(101) surface of α-cristobalite SiO2 with 4.9 Q³ silanols/nm², band of the Si-O stretch of OH bonded to Si (mixed with the bend of OH bonded to Si; motion of the slab's own bonds; the lower in wavenumber of 2 such; one mode per cell) at the reacting site before the step O-MoCl4* + N2H4 → O-MoCl3(NHNH2)* + HCl (earlier: MoCl5 binds at O-H and loses Cl as HCl), 1.6 nm² supercell
functional: DFT-PBEsol
remark: such values missed their lab check in r2SCAN+rVV10
ν̃_harm: 903 cm-1

amorphous oxide with a metal composition of In:Ga:Zn = 2:1:3, O atom (bonded to 2 In and 1 Ga; 3.76 Å from the defect) at interstitial H (charge +1; as a hydroxyl; nearest metals Ga at 2.4 Å, Zn at 2.6 Å, Zn at 2.7 Å, In at 2.7 Å and Ga at 3.0 Å)
functional: LAK on r²SCAN geometries
remark: such values missed their lab check; a learned potential made the glass; the sign means little, as η is near 1
C_Q(¹⁷O): 3.27 MHz

bare GaN(10-10), recoil ejection of Ga from the surface, kick 25° from the outward normal at a random open azimuth to the Ga atom, which has 3 Ga-N bonds to the surface and lies 0.26 Å below the highest atom, 0.99 nm² cell at 0 K, one trajectory after a recoil of 10.73 eV
functional: r²SCAN molecular dynamics
instantaneous Ek of Ga in the surface-normal direction at 105.38 fs: 1.79 eV
instantaneous Ek of Ga in the surface-normal direction at 130.64 fs: 1.36 eV

β-Si3N4(10-10) with NH2 and NH coverages of 4.5 and 4.5 nm⁻², band of the scissor of NH2 bonded to Si (2 modes per cell) at the reacting site before the step N-H* + SiMe3(NMe2) → N-SiMe3* + HNMe2, 1.3 nm² supercell
functional: DFT-PBEsol
remark: not checked against measurements
IR intensity per cell with the field normal to the surface: 34 km/mol

Si(111) with a full OH monolayer on the surface Si atoms, after 5.2 nm⁻² of the OH have been replaced by Cl, surface unit cell of 1.15 nm²
functional: r²SCAN+rVV10
q_Si from Bader analysis before modification, averaged over surface Si that will bond to 1 added Cl: 0.88 e
avg. Bader partial charge, surface Si carrying 1 added Cl, after modification: 0.64 e
⟨d(Si–Si)⟩ of the intact back bonds before modification for surface Si bonded to 1 of the added Cl atoms: 2.351 Å
mean interatomic distance along intact Si–Si back bonds in the modified surface, for surface Si binding 1 added Cl: 2.347 Å

NiSi2 (space group Fm-3m, #225), CaF2 prototype, tensile axis ∥ [100], all other σij = 0
functional: DFT (r2SCAN)
interatomic distance for the most elongated Si–Si neighbor pair under 0% tensile strain: 2.692 Å
interatomic distance for the most elongated Si–Si neighbor pair under 1% tensile strain: 2.719 Å
interatomic distance for the most elongated Si–Si neighbor pair under 2.5% tensile strain: 2.759 Å
interatomic distance for the most elongated Si–Si neighbor pair under 5% tensile strain: 2.826 Å
interatomic distance for the most elongated Si–Si neighbor pair under 7.5% tensile strain: 2.894 Å
interatomic distance for the most elongated Si–Si neighbor pair under 10% tensile strain: 2.961 Å

wurtzite ZnO, Os_Zn, charge +1, spin 3/2, about Cs symmetry, nucleus: Os with 5 O at 1.96 to 2.25 Å, part of the defect and with the most spin
functional: r²SCAN on HSE06 geometries
remark: the ground state is unsure
integrated spin magnetization in the atom's Voronoi volume: 2.105 electrons

Cl at the (11-24)[1-100] symmetric tilt grain boundary in hcp Ru, 1.55 solute atoms per nm²
functional: DFT-PBEsol
remark: the same calculation in r2SCAN missed its lab check
minimum segregation energy over all sites, relative to the most stable bulk Ru site (negative if bound): -1.93 eV

outward diffusion of phosphorus at the Ni-terminated δ-Ni2Si(100) surface, lattice parameters ordered b < a < c, 1.9 atoms nm⁻² P, P moving from its lowest-energy site at 0–2.15 Å depth up to its lowest-energy site on the surface
functional: RPBE on rescaled rev-vdW-DF2 geometries
remark: not checked against measurements; a host atom moved far off its site; the highest saddle may be that of a move along the surface; the saddle leads to a state with a displaced host atom; not the effective barrier, as the route passes a lower minimum that would trap the atom
ETS − EIS without zero-point energy: 0.35 eV

GaP (space group F-43m, #216), struck P lattice atom, 20.6 eV PKA bonded to 4 Ga, 144-atom supercell, 0 K, recoil along [-0.08 -1 -0.75], 33° from the direction to a bonded neighbor, impact parameter 0.6 Å relative to the P atom 3.8 Å ahead, single trajectory
functional: r²SCAN molecular dynamics
recoil atom displacement after 435.67 fs: 5.33 Å
recoil atom displacement after 654.67 fs: 5.29 Å
recoil atom displacement after 977.89 fs: 5.10 Å

amorphous In-Ga oxide (In:Ga = 1:2), O atom (bonded to 2 In and 1 Ga; 3.39 Å from the defect) at interstitial H (charge -1; as a hydroxyl; nearest metals Ga at 2.4 Å, Ga at 2.5 Å, Ga at 2.6 Å, Ga at 2.6 Å and In at 2.8 Å)
functional: LAK on r²SCAN geometries
remark: such values missed their lab check; a learned potential made the glass; metals trap two of the electrons, and in HSE06 such forms are almost never as stable as charge +1; includes a lasting rearrangement of the glass
C_Q(¹⁷O): 3.25 MHz

oxygen interstitial near the heterointerface of an amorphous HfO2 film on amorphous SiO2, z = 4.0 Å into a-SiO2 (z = 0 at interface 1), nearest bonded atoms 2 O at q = +2 and 3 Hf at q = -2
functional: DFT (r2SCAN)
remark: one site in one model; shallow levels aren't counted; the defect moves or rebonds away from this site; its depth differs with its charge
stable charge state q at EF = EV (amorphous HfO2): 1 e
stable charge state with the Fermi level at the conduction band minimum of a-HfO2: -2 e

θ-Al2O3 (space group C2/m, #12), Ga_Al–H_i pair, charge +1, C1 symmetry, local vibrational mode: the 2nd highest of 3, a bend or wag of H across its bonds to O and O
functional: DFT (r2SCAN)
fraction of the mode's kinetic energy localized on the defect's H atom: 0.96
mode kinetic energy fraction on O at 1.09 Å from the defect's H: 0.02

symmetric Σ9 (221)[1-10] tilt boundary with W-for-Ni substitution in NiAl (CsCl prototype), solute coverage 1.35 atoms/nm²
functional: LAK + Landauer transport
remark: the same calculation in r2SCAN missed its lab check on pure metals' clean boundaries; a lower structure may exist; may not be converged
ΔRA relative to the clean boundary: 0.1 fΩ m²
areal resistance: 1.28 fΩ m²
R̄: 57.6 %
Landauer conductance per unit area: 0.4491 ×10¹⁵ S/m²

elementary step AlI3* → AlI2* + I* on RhAl(110) (Al/Rh termination, PF3 precoverage 3.0 nm⁻²), 1.01 nm² surface supercell
functional: optB88-vdW//rev-vdW-DF2
remark: the same calculation in rev-vdW-DF2 missed its lab check on clean surfaces' barriers; a bond is so stretched that an adsorbate may be little more than its pieces; an adsorbed state may be short-lived; it may split as it lands; the layer rearranges into a higher form than its reference, and a lower one may exist; no saddle, as the path falls straight to the products
activation energy along the proposed path, from the adsorbed reactant: 0.12 eV

amorphous oxide with a metal composition of In:Ga:Zn = 1:1:2, O atom (bonded to 2 In and 2 Zn; 3.13 Å from the defect) at an O vacancy (charge +2; the missing O was bonded to 1 Ga and 3 Zn; nearest metals Zn at 2.2 Å, Zn at 2.3 Å, Zn at 2.3 Å, Ga at 2.7 Å and Zn at 3.2 Å)
functional: LAK on r²SCAN geometries
remark: such values missed their lab check; a learned potential made the glass
C_Q(¹⁷O): 1.97 MHz

solid La(C17H29)2(BH4) (C17H29 has SMILES CC(C)(C)c1cc(C(C)(C)C)[c-](C(C)(C)C)c1), molecular crystal, SG C2/c, 2 f.u./primitive cell, hypothetical packing modeled on the Dy analog
functional: r²SCAN+rVV10//rev-vdW-DF2
remark: the same calculation in rev-vdW-DF2 missed its lab check on differences between like compounds; the molecule's bonding changes as it leaves the crystal
static sublimation energy without vibrational contributions: 151.3 kJ/mol
latent heat of sublimation at 298 K, estimated by subtracting 2RT from the static energy: 146.3 kJ/mol

interstitial F at the coincidence interface of Si-terminated CoSi2(111) with β-Si3N4(0001), A = 0.49 nm² per solute, coincidence lattice of 4:1 surface meshes, azimuthal rotation 0°, Si3N4 strained by -1.2% and -1.2%
functional: RPBE
remark: not checked against measurements; an idealized interface, with no sites tried inside the Si3N4; depends on the coverage, as the cell is narrow
segregation energy from its most stable form, which pushes one Co off its site into an interstice, in bulk CoSi2 (negative if bound) (most stable site): -1.59 eV

protonolysis reaction SnClF(g) + HF(g) → SnF2(g) + HCl(g)
functional: ωB97M-V//ωB97X-D3(BJ)
enthalpy of reaction at 298 K: 15.8 kJ/mol
ΔrG(100 °C, 1 bar): 17.3 kJ/mol
ΔrG(200 °C, 1 bar): 17.8 kJ/mol
ΔrG(300 °C, 1 bar): 18.2 kJ/mol
ΔrG(400 °C, 1 bar): 18.7 kJ/mol

a single Na adatom on bare TiN(111), ending in Ti
functional: rev-vdW-DF2
remark: the same calculation in r2SCAN+rVV10 missed its lab check on metal adatoms
adsorption energy relative to the free atom (negative = bound): -2.005 eV

amorphous oxide with a metal composition of In:Ga:Zn = 1:4:1, O atom (bonded to 3 Ga and 1 Zn; 3.91 Å from the defect) at an O vacancy (charge +2; the missing O was bonded to 1 In and 3 Ga; nearest metals Ga at 2.1 Å, Ga at 2.2 Å, Ga at 2.3 Å, In at 2.5 Å and Ga at 3.1 Å)
functional: DFT (r2SCAN)
remark: such values missed their lab check; a learned potential made the glass; includes a lasting rearrangement of the glass
C_Q(¹⁷O): 2.17 MHz
EFG tensor asymmetry: 0.39

the reaction HfNF* + H* → HfN* + HF* on Hf/N-terminated HfN(100)
functional: harmonic transition-state theory on r²SCAN+rVV10//rev-vdW-DF2
remark: the same calculation in rev-vdW-DF2 missed its lab check on barriers; freeing the products takes more than this barrier; a lower minimum lies just before the saddle; only an estimate, as no saddle converged; a reactant or product has no intact minimum
log10 k_fwd (s⁻¹ per site, unit coverages) at 200 °C: -19.1
log10 k_fwd (s⁻¹ per site, unit coverages) at 300 °C: -13.4
log10 k_fwd (s⁻¹ per site, unit coverages) at 400 °C: -9.4

oxygen interstitial near the heterointerface of an amorphous Al2O3 film on amorphous InGaZn4O7, z = 6.4 Å into a-InGaZn4O7 (z = 0 at interface 2), nearest bonded atoms 3 In at q = 0 and 3 In at q = -2
functional: hybrid DFT (HSE06)
remark: one site in one model; a metastable level; the glass itself may hold the carrier; the defect moves or rebonds away from this site; its depth differs with its charge; this method missed its lab check; includes rebonding
offset ΔQ of the potential energy minima in the configuration coordinate diagram, 0/-1: 19.4 amu^½ Å

NbAl3 (space group I4/mmm), He trapped at a vacancy of Nb
functional: PBEsol on rescaled r²SCAN geometries
remark: not checked against measurements
log10 of the vacancy-to-host-atom ratio at which half of the helium is trapped at 100 °C: -37.7
log10 of the vacancy-to-host-atom ratio at which half of the helium is trapped at 400 °C: -21.2
log10 of the vacancy-to-host-atom ratio at which half of the helium is trapped at 800 °C: -13.5

a-Ga-Zn-O (cation ratio Ga:Zn = 1:1), O atom (bonded to 2 Ga and 1 Zn; 3.02 Å from the defect) at an O vacancy holding one H (charge +1; as H on metal; the missing O was bonded to 2 Ga and 1 Zn; nearest metals Ga at 1.8 Å, Zn at 2.1 Å, Ga at 2.8 Å, Zn at 2.9 Å and Ga at 3.2 Å)
functional: HSE06 on r²SCAN geometries
remark: such values missed their lab check; a learned potential made the glass
C_Q(¹⁷O): 5.95 MHz

4H-SiC, complex formed by a vanadium substitutional on Si and a vacant C site, 4H polytype, charge +2, spin 1/2, on the hexagonal site of C and the quasi-cubic site of Si, about Cs symmetry, nucleus: V with 3 C at 1.93 to 2.06 Å, part of the defect and with the most spin
functional: r²SCAN on HSE06 geometries
remark: transition-metal guests' couplings missed their lab check; the orbital term is left out, and may be large
isotropic hyperfine constant a_iso of vanadium-51: 1.57 MHz
A_dip(⁵¹V) (A∥ = A_iso + 2A_dip): -68.3 MHz

La-doped HfO2/SiO2/Si(001), added F atom (bonded to 1 Si at 1.66 Å and 2 La at 2.67 to 2.68 Å; at the SiO2/HfO2 interface nearest the channel's upper face) at an O vacancy with added F (charge +1; at the SiO2/HfO2 interface nearest the channel's upper face) in a stack
functional: HSE06 ΔSCF
remark: atoms' shifts narrowly missed their lab check; one small model of the interface
Si-VBM-referenced F 1s binding energy Eb with single-line calibration to experiment: 687.62 eV

a-In-Zn-O (cation ratio In:Zn = 1:5), O atom (bonded to 1 In and 3 Zn; 2.31 Å from the defect) at an O vacancy with one H 2.3 Å away (charge -1; as H on metal; the missing O was bonded to 1 In and 4 Zn; the metals nearest to the vacant site are Zn at 1.5 Å, Zn at 1.7 Å, Zn at 2.0 Å, Zn at 2.4 Å and In at 2.4 Å)
functional: DFT (r2SCAN)
remark: not checked against measurements; a learned potential made the glass; it may ionize in a larger cell; metals trap two of the electrons, and in HSE06 such forms are almost never as stable as charge +1; without the cell's charged background, about 0.2 eV higher per unit of positive charge; with the core hole its sign may differ
O 1s XPS binding energy shift (initial-state approximation) referenced to the mean of all O sites in the defect-free film: -0.50 eV
initial-state ΔBE(O 1s) vs. the same atom without the defect: -0.22 eV

ZB InP, In_P, charge -1, spin 1/2, about Cs symmetry, nucleus: In with 3 P at 2.56 to 2.61 Å and 1 In at 2.65 Å, 2.65 Å from the atom with the most spin, mean of 2 alike
functional: PBEsol on HSE06 geometries
integrated spin magnetization in the atom's Voronoi volume: 0.038 electrons

gaseous W(vtms)(CO)4⁻, doublet, rearranged, anion of: tetracarbonyl(vinyltrimethylsilane)tungsten
functional: ωB97X-D3(BJ)
Hirshfeld partial charge on tungsten: 0.06 e
W Hirshfeld spin population: 0.31

amorphous oxide with a metal composition of In:Ga:Zn = 4:2:3, metal atom (of those within 4 Å) whose 1s level changes most at interstitial H (charge +1)
functional: r²SCAN ΔSCF
remark: not checked against measurements; a learned potential made the glass; some sites aren't minima in HSE06; some sites include a lasting rearrangement of the glass
In 3d XPS BE shift variability between sites where the probed atom is In (1 SD, n = 10): 0.30 eV

the reaction CHC* → C2* + H* on Ir(100)
functional: r²SCAN+rVV10//rev-vdW-DF2
remark: not checked against measurements
energy of reaction with all species adsorbed separately: 0.70 eV